Computed values

HfNbS3Te (P3m1), uniaxial strain ε = -0.75% along [1-100]; vdW-DF-cx (remark: doubtful); N(E) within ~0.2 eV of EF 0.557 states/eV per atom
Au3VSSe3 (R3m); HSE12s; lowest zone-centre optic mode frequency (negative when imaginary) 27.86 cm⁻¹